compound & system & theory & remark & result \\
\hline
lone Sn adatom on an octahedrally coordinated (1T) PtSe2 monolayer & - & HSE06+D3(BJ)//r2SCAN+rVV10 & the same calculation in r2SCAN+rVV10 missed its lab check on metal adatoms & adsorption energy from the free atom (negative if bound) -1.635 eV \\
amorphous InGaZnO4 loaded with 6.0 nm⁻² HCl, starting from the bare surface & recoil ejection of ZnCl from the surface, ZnCl launched outward along the surface normal with 4.814 eV, all its atoms at one velocity, 1 Zn-O and 2 Zn-Cl surface bonds, Zn 1.76 Å below the highest atom, 1.16 nm² cell at 0 K, single run, the outgoing fragment being the kicked atoms with any ligands still hanging on, minus any that broke away & r2SCAN molecular dynamics & may be off, as the trajectory didn't conserve energy well; a learned potential made the glass & magnetic moment within the departing fragment's atomic spheres (at 17.8 fs) 0.00 μB; magnetic moment within the departing fragment's atomic spheres (at 35.8 fs) 0.00 μB; magnetic moment within the departing fragment's atomic spheres (at 55.3 fs) 0.00 μB; magnetic moment within the departing fragment's atomic spheres (at 79.3 fs) 0.00 μB; magnetic moment within the departing fragment's atomic spheres (at 106.3 fs) 0.00 μB; magnetic moment within the departing fragment's atomic spheres (at 139.3 fs) 0.00 μB \\
GaP & Mn at the Ga position (MnGa), charge 0, spin 2, about C3v symmetry, nucleus: Ga with 4 P at 2.36 to 2.37 Å, 3.86 Å from the atom with the most spin, mean of 3 alike & PBEsol on HSE06 geometries & the isotropic part lacks core polarization & isotropic ⁶⁹Ga hyperfine coupling a 20.9 MHz; axial ⁶⁹Ga hyperfine coupling b (A∥ = a + 2b) 0.97 MHz \\
non-crystalline In-Zn oxide of metal composition In:Zn = 2:1 & O atom (bonded to 2 In and 1 Zn; to 3 In and 1 Zn without the defect; 2.62 Å from the defect) at interstitial H (charge -1; as a hydroxyl; nearest metals In at 2.4 Å, In at 2.6 Å, Zn at 2.7 Å, Zn at 2.7 Å and In at 2.8 Å) & DFT (r2SCAN) & such values missed their lab check; a learned potential made the glass; it may ionize in a larger cell; metals trap two of the electrons, and in HSE06 such forms are almost never as stable as charge +1 & quadrupole coupling C_Q of ¹⁷O 4.40 MHz; field-gradient asymmetry η 0.57 \\
Si(100)-(2×1), with one H on each dimer atom & O atom (in C6H14O3V; bonded to V) of the adsorbed product of the step Si-H* + VO(OiPr)3 → Si-VO(OiPr)2* + iPrOH, coverage 0.85 per nm² & PBEsol ΔSCF on r2SCAN+rVV10 geometries & its lab check passed, but had no case like this; the product may have lower forms; less sure, as electrons probably drifted into a level that the hole pulls down & core-level O 1s binding energy (from the vacuum level of the adsorbate-free surface, calibrated to one measured line) 535.26 eV \\
hydroxylated alpha-phase Al2O3 (0001) with 15.3 × 10¹⁴ bridging OH groups per cm² & Si atom (in a molecule with no bond to the surface; bonded to N and 3 C) of intact adsorbed SiMe3(NMe2), coverage 0.73 × 10¹⁴ cm⁻² & PBEsol ΔSCF on r2SCAN+rVV10 geometries & not checked against measurements & core-level Si 2p3/2 binding-energy shift (relative to Si bonded to N and 3 C in gaseous SiMe3(NMe2)) -0.62 eV \\
gas-phase abstraction by NH2 from Ni(tmeda)Cl2, giving Ni(CH3N(CH3)CH2CHN(CH3)CH3)Cl2 and NH3 & tmeda: tetramethylethylenediamine & PBE0-D3(BJ)//ωB97X-D3(BJ) & the same calculation in ωB97M-V missed its lab check on activation energies; spin-contaminated & activation enthalpy at 298 K (from separated reactants, doublet path) 74.5 kJ/mol \\
non-crystalline Ga-Zn oxide of metal composition Ga:Zn = 2:1 & O atom (bonded to 1 Ga and 3 Zn; 3.50 Å from the defect) at interstitial H (charge -1; as a hydroxyl; nearest metals Ga at 2.4 Å, Ga at 2.6 Å, Ga at 2.8 Å, Ga at 2.9 Å and Ga at 3.1 Å) & LAK on r2SCAN geometries & such values missed their lab check; a learned potential made the glass; metals trap two of the electrons & quadrupole coupling C_Q of ¹⁷O -3.21 MHz \\